Task: estimate the r2SCAN+rVV10 result for 119Sn Mössbauer spectroscopy of SnRb₈O₆ [P6₃cm].
Answer: Sn Mössbauer shift δ (w.r.t. CaSnO₃ or SnO₂) 0.62 mm/s, QS(Sn) -0.22 mm/s, electric field gradient Vzz at Sn 2.69 ×10²¹ V/m² and electric field gradient asymmetry η at the tin nucleus 0.00